1. [MoO(C2H6O7P2)(OH)(H2O)2]⁰(aq), distorted octahedral, doublet, ligand bound by 2 phosphoryl O, protonated at alcohol O and phosphoryl O ×2; ligand, in any protonation state: 1-hydroxyethane-1,1-diphosphonate: ωB97M-V/SMD//B3LYP-D4 with no outer waters minimum Mo–O(phosphoryl) Wiberg bond order 0.33, maximal Wiberg bond index from Mo to a ligand phosphoryl O atom 0.59, Wiberg bond order between Mo and the oxo ligand 1.97, Wiberg bond order of the Mo–hydroxide bond 0.72, lowest Mo–O(H2O) WBI 0.32, max. WBI(Mo–OH2) 0.34